Simulation summary

CdCuO$_{2}$ (P4/mmm, tetragonal) by rev-vdW-DF2 => formation energy per atom -0.8 eV atom⁻¹
ordered In$_{0.5}$Ga$_{0.5}$S (P-6m2, hexagonal) by PBE+D3(BJ) => formation energy per atom -0.6 eV atom⁻¹
Al$_{3}$As$_{5}$Ga$_{3}$P (P3m1, trigonal) by PET-OMat-S (machine-learned potential) => formation energy per atom -0.4 eV atom⁻¹
CoMn$_{2}$Nb$_{2}$O$_{8}$ (C2/c, monoclinic) by PBE+U => formation energy per atom -2.5 eV atom⁻¹
AsGa$_{3}$PSb (Cm, monoclinic) by DFT (PBE) => formation energy per atom -0.3 eV atom⁻¹
CdTi (R-3m, rhombohedral) by r2SCAN meta-GGA => formation energy per atom 0.1 eV atom⁻¹
AsCaCdI (Pmm2, orthorhombic) by WC => formation energy per atom -0.8 eV atom⁻¹
O$_{9}$SnSr$_{3}$Ti$_{2}$ (P-3m1, trigonal) by optB86b-vdW (remark: doubtful: it includes the strain energy of another functional's geometry) => formation energy per atom -3.1 eV atom⁻¹
Mg3ZnO4 (P21/m) by MACE-MPA-0 (machine-learned potential) => formation energy per atom -2.5 eV atom⁻¹
NbO$_{6}$Sr$_{2}$Ti (P4/mmm, tetragonal) by DFT-LDA (remark: doubtful: it includes the strain energy of another functional's geometry) => formation energy per atom -3.6 eV atom⁻¹
CoHfNiSi$_{2}$ (C2, monoclinic) by PET-OMat-S (machine-learned potential) => formation energy per atom -0.7 eV atom⁻¹
K2MgC2O6 (R-3m) by DFT (PBEsol) => formation energy per atom -2.0 eV atom⁻¹